Simulation summary

1. tetragonal LaCr₂Si₂C (space group P4/mmm, no. 123): HSE06 DOS within ~0.4 eV of E_F 0.346 states/eV per atom
2. IrGe (space group P63/mmc): PBEsol DOS within ~0.4 eV of E_F 0.381 states/eV per atom, highest phonon frequency at q = 0 for the cell used in the calculation 229.1 cm⁻¹
3. monoclinic CrCo₂ (space group C2/m, no. 12), constrained to the CrRh₂ lattice: PBEsol DOS within ~0.4 eV of E_F 1.544 states/eV per atom, spin polarization near the Fermi level -38.03 %, highest phonon frequency at q = 0 for the cell used in the calculation 173.5 cm⁻¹
4. rhombohedral AlB₆N₄P₃ (space group R3m, no. 160), under biaxial strain of +3% in the (0001) plane, other dimensions fixed: GFN1-xTB (tight binding) DOS within ~0.4 eV of E_F 0.022 states/eV per atom, elastic strain energy 24.64 meV atom⁻¹, direction-averaged in-plane stress σ_ip (positive for tension) 13.28 GPa